DFT results

Compound, Symmetry, System, Method, Result
rock salt TaC, Fm-3m, +1.6% uniaxial strain along [110], MACE-MPA-0 (machine-learned potential), "E(ε) − E(0) 4.396 meV per atom; uniaxial stress (+ tensile, − compressive) 7.848 GPa"
willemite-II Si3N4, I-43d, +1% biaxial strain in the (001) plane, GFN1-xTB (tight binding), E(ε) − E(0) 1.945 meV per atom; avg. in-plane stress (+ = tension) 2.980 GPa